Computed values

low-cristobalite SiO<sub>2</sub>(101) carrying 4.9 single (Q³) SiOH groups per 100 Å², reaction O-Ta(NtBu)(NEtMe)2* + H2O → O-Ta(NtBu)(NEtMe)(OH)* + HNEtMe (co-reactant's ligand exchange; following O-H* + Ta(NtBu)(NEtMe)3 → O-Ta(NtBu)(NEtMe)2* + HNEtMe; the grafted Ta is bonded to one O of the surface), A<sub>cell</sub> = 1.63 nm²
functional: r²SCAN+rVV10
remark: the reference surface relaxed to a lower form
zero-point energy correction to the activation barrier from the adsorbed state: -0.04 eV
ΔE<sub>ZPE</sub> of the TS, referenced to infinitely separated reactants: 0.08 eV
ΔE<sub>ZPE</sub> for reactant adsorption before reaction: 0.12 eV
vibrational zero-point energy of the separated products relative to the separated reactants: 0.11 eV